formula & space group & method & result \\
\hline
Sr2NpN3 & Cmc21, orthorhombic & r2SCAN & energy separation to the next valence band of the same spin 0.27 eV \\
Ba2MnNbO6 & I4/mmm, tetragonal & r²SCAN+U & energy separation to the next valence band of the same spin 1.05 eV \\
Ac3AgCo2O9 & Cc, monoclinic & r²SCAN+U & energy separation to the next valence band of the same spin 0.04 eV \\
Ca4MnFe3O10 & P21/c, monoclinic & r²SCAN+U & energy separation to the next valence band of the same spin 0.11 eV \\
SrMnGe2S6 & C2/c, monoclinic & r²SCAN+rVV10 & energy separation to the next valence band of the same spin 0.04 eV \\
EuIBr & Pnma, orthorhombic & r²SCAN+rVV10 & energy separation to the next valence band of the same spin 0.00 eV; energy distance to the opposite-spin VBM 2.43 eV \\
AgCrO4 & P21/c, monoclinic & r2SCAN & energy separation to the next valence band of the same spin 0.00 eV \\
C4H8Br2CuN2O4 & C2/c, monoclinic & r²SCAN+rVV10 & energy separation to the next valence band of the same spin 0.00 eV \\
TcCl2F5 & P-1, triclinic & r²SCAN+rVV10 & energy separation to the next valence band of the same spin 0.02 eV \\
La2InO2 & I4/mmm & r2SCAN & energy separation to the next valence band of the same spin 0.28 eV \\
BaCuFeCmO5 & P4mm & r²SCAN+U & energy separation to the next valence band of the same spin 0.46 eV \\
rubidium iron molybdate & P-3m1, trigonal & r²SCAN+U & energy separation to the next valence band of the same spin 0.01 eV \\